Computed values

crystal  system  method  remark  jump length across the barrier [Å]  largest shift in position of a glass atom from before to after the hop [Å]  single-hop migration barrier from the shallower site (coarser settings) [eV]  saddle-point energy of that single hop relative to its lower-energy endpoint (lower-precision settings) [eV]
SiO2 in a low-density amorphous state  one Ne atom, at one supercell's bottleneck, ringed by 9 Si and 9 O atoms and centred 2.68 Å from the nearest atom of the empty host, with a closest Ne–O contact of 2.74 Å  r2SCAN+rVV10  the glass is a bond-switching model  3.8  0.0  0.07  0.07
amorphous Si4O5N2  one CO2 molecule, at one cell's bottleneck, in a ring of 6 Si, 3 N and 3 O atoms, centred 1.77 Å from the nearest atom of the undisturbed glass, closest contact C to O 2.40 Å  r2SCAN+rVV10  a learned potential made the glass; for the intact gas, which may also react with the glass  2.1  0.2  0.18  0.35
Si28B6P4O75 glass (a borophosphosilicate with Si, B and P in the atomic proportions 14:3:2)  one HCl molecule, one cell's bottleneck, 5 Si/1 B/1 P/7 O ring, center 2.22 Å from nearest pristine-glass atom, min. contact 2.19 Å (H–O)  r2SCAN+rVV10  the glass is a bond-switching model; for the intact gas, which may also react with the glass  6.7  0.3  1.20  1.46
amorphous SiOCN with 11% H (modelled as Si40O40N18C10H14)  one H2 molecule, at one cell's bottleneck, in a ring of 9 Si, 6 N and 3 O atoms, centred 1.67 Å from the nearest atom of the undisturbed glass, closest contact H to H 1.83 Å  r2SCAN+rVV10  the glass is a bond-switching model  4.8  0.0  0.34  0.38
P-doped amorphous SiO2 (PSG) with eight Si atoms for every P atom (simulation cell Si32P4O74)  one He atom, bottleneck of one cell, ring = 5 Si + 1 P + 6 O, d(bottleneck center–nearest atom) = 2.12 Å in the unperturbed host, guest–host d_min = 2.33 Å for He···O  r2SCAN+rVV10  the glass is a bond-switching model  4.4  0.1  0.26  0.34
amorphous SiBCN (hydrogen content 8 at.%, cell composition Si28B24N54C8H10)  one NH3 molecule, one cell's bottleneck, 3 Si/4 B/1 C/6 N ring, center 1.67 Å from nearest pristine-glass atom, min. contact 1.84 Å (H–N)  r2SCAN+rVV10  the glass is a bond-switching model; for the intact gas, which may also react with the glass; a lower path may be missing  4.5  0.8  1.80  2.17
Al2O3 with an amorphous structure  one N2 molecule, diffusion bottleneck in one simulation cell, ring of 5 Al + 5 O, center 0.79 Å from the nearest unperturbed host atom, closest contact d(N–Al) = 2.18 Å  r2SCAN+rVV10  a learned potential made the glass; bonds of the glass change; for the intact gas, which may also react with the glass; a lower path may be missing  4.6  0.5  3.24  3.26
amorphous C96H54 (a-C:H, [H] = 36 at.%)  one Xe atom, bottleneck in one amorphous cell, ringed by 17 C atoms, centred 1.47 Å from the closest atom of the unperturbed matrix, shortest contact d(Xe–H) = 2.27 Å  r2SCAN+rVV10  the glass is a bond-switching model  7.6  1.5  3.01  3.92
organosilicate glass (SiCOH) with CH2 as a quarter of its bridges (modelled as Si32C16O48H32)  one triplet O2 molecule, at one cell's bottleneck, in a ring of 7 Si, 1 C and 6 O atoms, centred 2.02 Å from the nearest atom of the undisturbed glass, closest contact O to H 2.19 Å  r2SCAN+rVV10  the glass is a bond-switching model; the search can miss sites where the gas takes an electron or reacts  5.1  1.5  0.79  1.03
amorphous SiO2 network averaging 1/6 OH group per Si atom (model stoichiometry Si36O75H6)  one CH4 molecule, at one supercell's bottleneck, ringed by 10 Si and 10 O atoms and centred 2.37 Å from the nearest atom of the empty host, with a closest H–O contact of 2.02 Å  r2SCAN+rVV10  the glass is a bond-switching model  4.2  0.2  0.57  1.13
Ta2O5 with an amorphous structure  one H2 molecule, at one supercell's bottleneck, ringed by 8 Ta and 8 O atoms and centred 1.5 Å from the nearest atom of the empty host, with a closest H–O contact of 1.86 Å  r2SCAN+rVV10  a learned potential made the glass; bonds of the glass change; a lower path may be missing; the top is approximate, as no saddle converged  2.1  1.4  0.07  0.47
amorphous TiSi2O6  one H2 molecule, at one cell's bottleneck, in a ring of 3 Ti, 3 Si and 6 O atoms, centred 2.16 Å from the nearest atom of the undisturbed glass, closest contact H to O 2.19 Å  r2SCAN+rVV10  a learned potential made the glass  6.2  0.0  0.50  0.55
HfSiO4 with an amorphous structure  one He atom, bottleneck of one cell, ring = 2 Hf + 3 Si + 5 O, d(bottleneck center–nearest atom) = 2.28 Å in the unperturbed host, guest–host d_min = 2.39 Å for He···O  r2SCAN+rVV10  a learned potential made the glass  4.9  0.1  0.16  0.28
amorphous SiOₓ with x = 1.75 (modelled as Si40O70)  one H2 molecule, at one cell's bottleneck, in a ring of 7 Si and 6 O atoms, centred 2.45 Å from the nearest atom of the undisturbed glass, closest contact H to O 2.58 Å  r2SCAN+rVV10  the glass is a bond-switching model  3.3  0.1  0.05  0.21
OSG (SiCOH) with one methyl group per three Si atoms (modeled as Si30C10O55H30)  one HF molecule, bottleneck of the migration path in one cell (ring of 10 Si, 10 O), centred 2.62 Å from the nearest unperturbed host atom, with a shortest contact of 2.14 Å between H and H  r2SCAN+rVV10  the glass is a bond-switching model  1.9  0.6  0.13  0.15
hydrogenated a-SiCN containing 39 atom % H (Si36N22C28H54 supercell)  one triplet O2 molecule, one cell's bottleneck, ring composition 13 Si, 10 C, 3 N, center 1.84 Å from the nearest unperturbed host atom, shortest guest–host distance 2.18 Å (O–H)  r2SCAN+rVV10  the glass is a bond-switching model; the search can miss sites where the gas takes an electron or reacts  5.7  0.1  0.46  0.52